r2SCAN+rVV10//rev-vdW-DF2 gives dissociation of adsorbed Si₂H₆ into 2 adsorbed SiH₃ on the Si-terminated tetragonal MoSi₂(112) surface (remark: not checked against measurements) a reaction energy relative to isolated adsorbed species, without coadsorbate interactions of -1.45 eV.
PBEsol on HSE06 geometries predicts that Mn on the Si site in β-Si₃N₄ (charge -2, spin 5/2, about Cs symmetry, nucleus: Si with 4 N at 1.64 to 1.75 Å, 2.94 Å from the atom with the most spin, mean of 3 alike) (remark: the isotropic part lacks core polarization) has an isotropic ²⁹Si hyperfine parameter A_iso of -4.65 MHz and an anisotropic part b of the silicon-29 hyperfine interaction (where A∥ = a + 2b) of -0.48 MHz.
PBEsol on r2SCAN geometries predicts that Mg on Ta's site in amorphous TaN (mean over sites) (remark: not checked against measurements; a learned potential made the glass; some hops end in hardly any well; sites were chosen for an easy hop of the host's atom) has a vacancy exchange barrier with a neighboring Ta vacancy of 0.29 eV.
r2SCAN+rVV10 predicts that PhEt adsorbed on hydroxylated α-Al2O3(0001), with 15.3 bridging OH per nm² (coverage 0.73 per nm², intact) has a q_ads (Bader, net) of 0.02 e and a vacuum level shift upon adsorption of -0.03 eV.
r2SCAN meta-GGA gives wurtzite AlN alloyed with B at 16.7% of the cation sites ((0001) film, 0% biaxial strain, Al₄₀B₈N₄₈ SQS cell, homogeneous polarization switching via the h-BN-like structure) (remark: the same calculation in r2SCAN+rVV10 missed its lab check; real films switch at far lower fields) an ideal coercive field from the steepest point of the switching energy profile, forward of 37.8 MV/cm and an intrinsic coercive field from the maximum slope of the switching path, backward of 36.9 MV/cm.
CCSD(T)//ωB97X-D3(BJ) gives the gas-phase dissociative electron attachment e⁻ + InMe2(NMe2) → InMe(NMe2)⁻ + CH3 (remark: not checked against measurements) a 0 K thermochemical limit for the reaction of 1.08 eV.
rev-vdW-DF2 predicts that the band of the O-H stretch of OH bonded to two Hf (one mode per cell) at the reacting site after the step O-H* + HfBr4 → O-HfBr3* + HBr on hydroxylated monoclinic HfO₂(-111) with terminal and bridging OH densities of 2.3 and 2.3 nm⁻² respectively (lateral cell size 1.3 nm²) (remark: not checked against measurements; the product may have lower forms) has an IR intensity per cell with the field normal to the surface of 0.6 km/mol.
dielectric-dependent range-separated hybrid r2SCAN gives In on Sn's site in free-standing monolayer SnS (puckered) a highest stable charge state of 1 e and a most negative stable charge state of -1 e.
HISS predicts that O vacancy near the amorphous Al₂O₃/amorphous SiO₂ interface (d = 5.4 Å from interface 2 into a-Al₂O₃, local coordination 2 × Al) (remark: one site in one model; shallow levels aren't counted; a nearby site is lower; a lower state of another sort isn't counted; includes a wider rearrangement of the stack; a lower structure may be missing) has a q(EF = E_VBM), a-Al₂O₃ of 2 e and a stable charge state with the Fermi level at the conduction band minimum of a-Al₂O₃ of 0.00 e.
HSE06 on r2SCAN geometries predicts that an O atom (bonded to 1 In, 2 Ga and 1 Zn; 3.82 Å from the defect) at interstitial H (charge -1; as H on metal; nearest metals Zn at 1.7 Å, Ga at 1.9 Å, In at 3.0 Å, In at 3.3 Å and Zn at 3.4 Å) in InGaZnO₄ (amorphous) (remark: such values missed their lab check; a learned potential made the glass; usually not the lowest form at this charge) has a ¹⁷O quadrupolar coupling constant C_Q of -2.50 MHz.
ωB97M-V//ωB97X-D3(BJ) predicts that the gas-phase dissociative ionization e⁻ + ReO2(NMe2) → ReO(NMe2) + O⁺ + 2 e⁻ (remark: not checked against measurements) has a 0 K thermochemical limit for the reaction of 20.90 eV.
HSE06 hybrid DFT gives Si on the Hf site complexed with an O self-interstitial in HfZrO₄ (Pc, monoclinic) (ordered alloy, lowest-energy configuration for each charge state) (remark: not checked against measurements) a relaxation volume at charge +2, Fermi level at the top of the valence band of 9.0 Å³, a relaxation volume (charge state +2, electron reservoir at the CBM) of 12.4 Å³, a slope of defect formation energy vs. (001) biaxial tensile strain, charge state +2, Fermi level at VBM of -168 meV/% and a dE^f/dε under [100] uniaxial tension, charge state +2, EF = EV of -107 meV/%.